First-principles data

## gas-phase dissociative ionization e⁻ + WO2(NMe2)2 → WO2(NMe2) + NMe2⁺ + 2 e⁻
ωB97M-V//ωB97X-D3(BJ) results
remark: not checked against measurements; a ground state's spin is unsure; the ion is taken intact, though it has a lower isomer
thermodynamic threshold (T = 0 K): 12.60 eV

## gas-phase reaction e + HfCl₄(NH₃) → HfCl₃(NH₃) + Cl⁺ + 2e
CCSD(T)//ωB97X-D3(BJ) results
remark: not checked against measurements
thermodynamic threshold (T = 0 K): 18.08 eV

## the gas-phase dissociative ionization e⁻ + WCl5(NCMe) → WCl4(NCMe)⁺ + Cl + 2 e⁻, NCMe: acetonitrile
PBE0-D3(BJ)//ωB97X-D3(BJ) results
remark: not checked against measurements
thermodynamic threshold (T = 0 K): 9.90 eV

## gas-phase dissociative electron attachment e⁻ + CF3OCF=CF2 → CF3O + C2F3⁻, parent molecule: perfluoro(methyl vinyl ether)
r²SCAN-D4//ωB97X-D3(BJ) results
remark: not checked against measurements
thermodynamic threshold (T = 0 K): 2.37 eV

## dissociative attachment process e + WSF₄ → F + WSF₃⁻ in the gas phase
B2GP-PLYP-D3(BJ)//ωB97X-D3(BJ) results
remark: not checked against measurements
thermodynamic threshold (T = 0 K): 3.23 eV

## dissociative ionization of gas-phase GaBr₃(CO) by electron impact to give GaBr₂(CO)⁺ + Br + 2e⁻
ωB97M-V//ωB97X-D3(BJ) results
remark: not checked against measurements
thermodynamic threshold (T = 0 K): 10.83 eV

## gas-phase dissociative ionization e⁻ + Si(iPr)4 → Si(iPr)3⁺ + iPr + 2 e⁻
PBE0-D3(BJ)//ωB97X-D3(BJ) results
remark: not checked against measurements
thermodynamic threshold (T = 0 K): 9.14 eV

## gas-phase ion-pair formation e⁻ + Sn(iPr)(NMe2)2 → Sn(iPr)(NMe2)⁺ + NMe2⁻ + e⁻
PBE0-D3(BJ)//ωB97X-D3(BJ) results
remark: not checked against measurements
thermodynamic threshold (T = 0 K): 7.77 eV